Q: What does PBEsol give for Ta2Nb3Te4 (Cm)?
A: The bulk modulus K is 103 GPa.